DFT results

Compound  Case  Functional  Remark  Work function [eV]
Mo1 S4 Ta1  two-dimensional crystal  PBE+SOC  -  5.9
Nb1 Pt2 S3 Se3  two-dimensional crystal  DFT-LDA  doubtful  5.6
Al1 Nb1 Se2 Te2  two-dimensional crystal  HSEsol  doubtful: this k-mesh is coarse for a metal  5.2
tantalum diselenide  two-dimensional crystal, under an in-plane biaxial strain of -2%  DFT (PBEsol)  -  5.4
tungsten disulphide  two-dimensional crystal, uniaxially strained by +3% along a shortest lattice vector  DFT (PBEsol)  -  5.7
gold difluoride  two-dimensional crystal  DFT (PBEsol)  doubtful: it relaxed to a cell whose proportions differ from the given one's by over 8%  6.2
Bi3 O4  two-dimensional crystal  DFT-LDA  -  4.9
TaWMoS6  sheet  r2SCAN meta-GGA  -  5.9
Se4 V1 Zr1  two-dimensional crystal, under an in-plane biaxial strain of +1.2%  DFT (PBEsol)  -  5.5
TiSeTe  sheet  DFT (PBE)  doubtful  4.9
Nb1 S4 W1  two-dimensional crystal, lattice parameters set to NbWSe4 values  DFT (PBEsol)  -  6.0
Ga1 Na1 Se2  two-dimensional crystal, lattice parameters set to InGaSe2 values  DFT (PBEsol)  doubtful  5.1
ordered VS1.5Se0.5  two-dimensional crystal, lattice parameters set to Sn2S3Se values  DFT (PBE)  -  5.6
TiMoTe4  sheet, +1% uniaxial strain along a shortest lattice vector  DFT (PBEsol)  doubtful  5.0
niobium dioxide  two-dimensional crystal  DFT (PBE)  -  5.4
Cr3CoS4Br4  sheet, +2.4% uniaxial strain along a shortest lattice vector, other dimensions held  DFT (PBE)  -  5.8
Nb1 S1 Se1  two-dimensional crystal, uniaxially strained in-plane by +3%, normal to a shortest lattice vector  DFT (PBE)  doubtful  5.8
Se10 Sn2 Ti2 W1  two-dimensional crystal  r2SCAN meta-GGA  -  5.6
TiSSe  sheet  DFT (PBE)  doubtful  5.5
TiS2  sheet  WC  -  5.7
TaSnS2Se2  sheet  DFT (PBE)  doubtful  5.3
Pd1 S4 Se2 Ta2  two-dimensional crystal  DFT (PBEsol)  doubtful  5.4
vanadium(III) chloride  two-dimensional crystal, under an in-plane biaxial strain of +4.5%  DFT (PBEsol)  -  5.7
titanium ditelluride  two-dimensional crystal, under an in-plane biaxial strain of +3.6%  DFT (PBE)  -  5.0
YCI  sheet  r2SCAN meta-GGA  -  4.4
HfZrTe2Se2  sheet  DFT (PBE)  doubtful  4.8
Hf1 Se1 Te1  two-dimensional crystal, under an in-plane biaxial strain of +1.2%  DFT (PBEsol)  -  4.8
WZrS4  sheet, on the lattice of WMoS4  DFT (PBE)  -  5.3
TiSnSSe3  sheet, +1% uniaxial strain along a shortest lattice vector  DFT (PBEsol)  doubtful  5.7
Se4 V1 W1  two-dimensional crystal, lattice parameters set to WMoSe4 values  vdW-DF-C09  -  5.6
ordered NbS1.5Se0.5  two-dimensional crystal, under an in-plane biaxial strain of +1.2%  r2SCAN meta-GGA  doubtful  6.1
Au1 Ga1 S1 Se1  two-dimensional crystal  DFT (PBEsol)  doubtful  4.7